Simulation summary

crystal; system; functional; remark; Cu 2p3/2 binding energy (referenced to the Fermi level, calibrated to one measured line) [eV]; Cu 2p3/2 binding energy shift relative to the substrate peak [eV]
bare Cu(111) slab; "surface Cu atom (bonded to 9 Cu, and to I of the adsorbate; level with the adsorbate-free surface's top heavy atom; one of 9 alike) beside reacted SbI3 (split into Sb (on Cu) and 3 × I (on Cu)), adsorbate coverage of 1.14 per nm²"; PBEsol ΔSCF on r²SCAN+rVV10 geometries; "its lab check passed, but had no case like this; other products may be lower"; 932.70; -0.11